Calculations on a (010) slab of cobalt hafnium zirconium silicide Co4HfZrSi4 in C2/m, #12 (3.7 Å film) with r²SCAN+rVV10 (remark: doubtful: it includes the strain energy of another functional's geometry) yield an E_surf of 2.82 J/m2. With PBE, we obtain for a (100) slab of gallium(III) antimonide in I-4m2, #119 (13.9 Å film) an E_surf of 0.33 J/m2. With PET-OMat-S (machine-learned potential), we obtain for a (10-10) slab of hcp palladium (14.4 Å film) an E_surf of 1.28 J/m2. Measurements on Pd (fcc, Fm-3m) find a mean surface energy of 2.1 J/m². With WC, we obtain for a (001) slab of hafnium titanate in P21/c, #14 (10.4 Å film) (remark: doubtful: it includes the strain energy of another functional's geometry) an E_surf of 1.31 J/m2. With PBEsol, we obtain for a (11-20) slab of Nb2CN in R-3m, #166 (9.4 Å film) an E_surf of 2.89 J/m2. With r2SCAN, we obtain for a (110) slab of tetragonal strontium dicarbide (14.6 Å film) an E_surf of 0.42 J/m2. With AM05, we obtain for a (111) slab of L12 CoPd3 (6.7 Å film) (remark: doubtful: it includes the strain energy of another functional's geometry) an E_surf of 1.78 J/m2. Calculations on a (111) slab of CaF2-type platinum dialuminide (3.4 Å film) with revPBE yield an E_surf of 1.10 J/m2. Calculations on the (100) surface of WAl2 in Cmmm (5.5 Å film) with LDA yield an E_surf of 2.08 J/m2. Calculations on a (10-11) slab of Pd-Ni compound PdNi in R-3m, #166 (4.6 Å film) with r2SCAN (remark: doubtful: it includes the strain energy of another functional's geometry) yield an E_surf of 1.76 J/m2. With PBEsol, we obtain for a (11-20) slab of barium titanium nickel antimonide BaTiNi2Sb2 in R3m, #160 (4.3 Å film) an E_surf of 1.05 J/m2. With r2SCAN, we obtain for a (100) slab of niobium subcarbide in Pnma, #62 (5.4 Å film) an E_surf of 3.24 J/m2. With SevenNet-0 (machine-learned potential), we obtain for a (100) slab of platinum nickel silicide PtNiSi in I-4m2, #119 (5.8 Å film) an E_surf of 1.44 J/m2. With PBE, we obtain for a (010) slab of Sc2Sb2SeTe5 in Cm, #8 (8.0 Å film) (remark: doubtful: it includes the strain energy of another functional's geometry) an E_surf of 0.37 J/m2. With revPBE, we obtain for the (110) surface of CuAlTe2 in I-42d (6.5 Å film) (remark: doubtful: it includes the strain energy of another functional's geometry) an E_surf of 0.24 J/m2. With PBE, we obtain for a (110) slab of ZrGeSi in F222, #22 (6.6 Å film) (remark: doubtful: it includes the strain energy of another functional's geometry) an E_surf of 1.79 J/m2. Calculations on a (100) slab of barium yttrium arsenide BaYAs in I4/mmm, #139 (8.9 Å film) with PBE yield an E_surf of 0.09 J/m2. With PET-OMAD-S (machine-learned potential), we obtain for a (010) slab of Sn3Ge3SeS2Te3 in Cm, #8 (6.2 Å film) an E_surf of 0.46 J/m2. With PBE, we obtain for a (100) slab of indium aluminum oxide InAlO3 in C2/m, #12 (18.9 Å film) (remark: doubtful: it includes the strain energy of another functional's geometry) an E_surf of 0.36 J/m2. With PBEsol, we obtain for a (010) slab of molybdenum diphosphide in Cmc21, #36 (16.7 Å film) an E_surf of 1.59 J/m2. Calculations on a (100) slab of rutile-type palladium difluoride in P42/mnm, #136 (12.0 Å film) with PET-MAD-S 1.6 (machine-learned potential) yield an E_surf of 0.72 J/m2. Calculations on a (110) slab of rock-salt lanthanum monoselenide (17.0 Å film) with MACE-MPA-0 (machine-learned potential) yield an E_surf of 0.84 J/m2. With PBEsol+D3(BJ), we obtain for a (010) slab of Ga2AlPAs2 in Cm, #8 (5.9 Å film) (remark: doubtful: it includes the strain energy of another functional's geometry) an E_surf of 1.10 J/m2. Calculations on the (11-20) surface of Ga2NP in P3m1 (3.5 Å film) with PW91 (remark: doubtful: it includes the strain energy of another functional's geometry) yield an E_surf of 0.40 J/m2. With PBEsol, we obtain for a (110) slab of Pb2SeTe in Pmc21, #26 (6.3 Å film) (remark: doubtful) an E_surf of 0.15 J/m2. Calculations on a (11-20) slab of calcium aluminum lead silicide CaAl2PbSi in P3m1, #156 (8.7 Å film) with PBE yield an E_surf of 0.55 J/m2. With PBEsol, we obtain for a (001) slab of monoclinic zirconium oxide in P21/c, #14 (5.2 Å film) an E_surf of 1.32 J/m2. In experiments on ZrO2 (monoclinic, P21/c), the mean surface energy is 1.9 J/m² (surface enthalpy, derived from calorimetric data). Calculations on a (100) slab of titanium zinc telluride TiZnTe4 in P2/m, #10 (5.9 Å film) with PBEsol yield an E_surf of 0.20 J/m2. With MACE-MPA-0 (machine-learned potential), we obtain for a (010) slab of Au-Cu-Sn compound AuCuSn8 in C222, #21 (11.7 Å film) an E_surf of 0.32 J/m2. With LDA, we obtain for a (111) slab of L12 AlFe3 (8.3 Å film) (remark: doubtful: it includes the strain energy of another functional's geometry) an E_surf of 2.49 J/m2. With PET-OMAD-S (machine-learned potential), we obtain for a (0001) slab of β-trisilicon tetranitride (5.8 Å film) an E_surf of 2.74 J/m2. Measurements on Si3N4 (phase not stated) find a mean surface energy of 1.8 J/m² (clean powder surface). Calculations on the (100) surface of NiFe in C2/m (8.1 Å film) with r2SCAN (remark: doubtful: it includes the strain energy of another functional's geometry) yield an E_surf of 2.10 J/m2.